Calculated properties

1. 4-layer stack of H-MoTe2 in AbA BcB CbC BaB stacking, sites lettered from the bottom, anions in capitals: optB86b-vdW (remark: not checked against measurements; sensitive to the choice of valence shells) interlayer adhesion energy per interface 25.30 meV Å⁻²
2. HfSSe on SnS2 with the Se plane at the interface (Se-Hf-S upward), sliding from AbC AbC to AbC BcA stacking, sites lettered from the bottom, anions in capitals, strained to a common lattice: optB86b-vdW (remark: not checked against measurements; sensitive to the choice of valence shells) E_b in AbC AbC stacking 21.46 meV Å⁻², sliding barrier starting from the AbC AbC stacking configuration 25.21 meV per unit cell, areal sliding energy barrier out of AbC AbC stacking 2.162 meV Å⁻², sliding energy barrier from AbC BcA stacking 8.76 meV per unit cell, maximum interlayer shear stress for sliding out of AbC AbC stacking 452 MPa
3. a 5-layer stack of BN in Ab Bc Cb Ba Ab stacking, sites lettered from the bottom, anions in capitals: optB86b-vdW (remark: not checked against measurements; this method probably binds layers somewhat too strongly) interlayer adhesion energy per interface 25.43 meV Å⁻²